Calculated properties

With ωB97M-V//ωB97X-D3(BJ), we obtain for the gas-phase reaction TiCl4 + Si(CH3)(OSiH3)3 → Ti(CH3)Cl3 + SiCl(OSiH3)3 (second reactant: a molecular model of a methyl; surface modeled: a low-k organosilicate) (remark: not checked against measurements; another of the model's groups binds in the highest saddle, which may lie too low) an enthalpy barrier at 298 K with respect to the free reactants on the singlet potential energy surface of 156.5 kJ/mol.
Calculations on rutile TiO2 with 2 Ti replaced by Y and 2 O by Cl in a supercell of 8 formula units (lowest arrangement found, stress-free, space group Imma, the ideal rutile cell's axes a ≤ b, single domain at 0 K and fixed strain) with DFT (PBEsol) (remark: the same calculation in r2SCAN+rVV10 missed its lab check; undoped rutile TiO2 comes out much too soft) yield a dielectric constant along b between fields of ±1 MV/cm of 73.1, a ΔPb from 0 to 1 MV/cm (E ∥ b) of 6.39 μC/cm2 and a volumetric capacitive energy density at 1 MV cm⁻¹ along b of 3.11 J/cm³.
Calculations on Zr(NMe2)4 adsorbed on 4H-SiC(0001), with one OH on each top Si atom (non-dissociative adsorption, θ = 1.02 nm⁻²) with RPBE-D3//r2SCAN+rVV10 (remark: not checked against measurements; an idealized termination; at best metastable, as a reacted form is lower in r2SCAN+rVV10) yield an E_slab+ads − E_slab − E_ads,free of -0.80 eV.
With ωB97M-V//ωB97X-D3(BJ), we obtain for the loss of neutral Pd from gas-phase Pd(PF3)⁺ to give PF3⁺ (remark: not checked against measurements) an energy of dissociation at 0 K of 4.70 eV.